Computed values

formula	space group	case	functional	remark	result
YMnCo4	P-6m2, no. 187	(11-20) slab	r2SCAN meta-GGA	-	surface energy per unit area 2.04 J/m2
La2AlI3	P-3m1, no. 164	wavelength: 555, thickness: 200	r2SCAN, from the optical spectrum	-	free-carrier plasma frequency ωp 2.43 eV
Cd4Te3Se	P-43m, no. 215	-	HSE06 hybrid DFT	-	calculated E_gap 1.44 eV
ZnAlON	I2_12_12_1, no. 24	-	r2SCANh	-	E_f -1.71 eV/atom
kyawthuite (BiSbO4)	-	-	HSE06 hybrid DFT	-	calculated Eg (direct) 4.57 eV
ScZrS2	P6_3/mmc, no. 194	-	DFT (PBEsol)	-	V/N 17.1 Å³/atom
ZrWO4	I4_1/amd, no. 141	-	Boltzmann equation in r2SCAN+U	-	relative contribution of phonon coherences to the lattice thermal conductivity at 300 K (BTE, r2SCAN+U) 7.70 %; average frequency-normalised phonon broadening at 300 K at the r2SCAN+U level 2.4 %
Ag4AsPSe6	Cm, no. 8	-	r2SCAN meta-GGA	-	E_f -0.13 eV/atom
MgCdZnAs2	P3m1, no. 156	-	r2SCAN+rVV10	-	ν of the most intense IR absorption 217 cm-1; band strength A of the most intense infrared absorption 1117 km/mol per formula unit; total integrated infrared absorption intensity per unit volume 16.22 km/mol per Å³; strongest IR peak intensity normalized to the sum of all IR intensities 64 %; highest Γ-point phonon frequency without LO–TO splitting 243 cm-1
CaPb5	Cmmm, no. 65	-	r2SCAN meta-GGA	-	elastic shear modulus 15 GPa; E 40 GPa
CdZnI4	I4_1cd, no. 110	(110) slab	r2SCAN+rVV10	perhaps lowered by a distortion	surface energy per unit area 0.25 J/m2
Y2WN4	Pnma, no. 62	-	r2SCAN meta-GGA	-	magnetic moment 0.00 μB per atom
ScCoGa2Al11	P4mm	-	DFT (PBEsol)	-	E_f -0.21 eV/atom
Na16Al8Ta5Nb3O40	P1, no. 1	-	r2SCAN meta-GGA	-	V/N 12.0 Å³/atom
InTe	P63/mmc	temperature: 600, bands: hse06, carriers: holes, doping: 19	perturbation theory (r2SCAN)	-	clamped-ion permittivity ε∞ used for AMSET transport calculations 8.3
Cu2MgO4	I4_1/a, no. 88	-	r2SCAN+U	-	calculated E_gap 0.92 eV